| Compound | Space group | Case | Theory | Remark | Result |
|---|---|---|---|---|---|
| AsGa3InN3 | #8 | - | r2SCAN | - | lattice parameter a 12.71 angstrom; unit-cell parameter b 3.514 angstrom; length of lattice vector c 5.992 angstrom |
| Br2CdI2Pb | #12 | freestanding sheet, 4L | LDA | - | EA 4.30 eV |
| Al4FeMn3 | #123 | neutral Al on the Mn site (next to 8 Al and 6 Mn), relative to the pure elements, supercell of 32 atoms | PET-OMat-S (machine-learned potential) | doubtful: it relaxed to a cell whose proportions differ from the given one's by over 8% | ΔEf 0.58 eV |
| Co2Ni2Pt(110) | #139 | 7.3 Å slab | HSE06 | doubtful: the run may have ended in a false, metastable or unconverged electronic or spin state | WF 4.46 eV |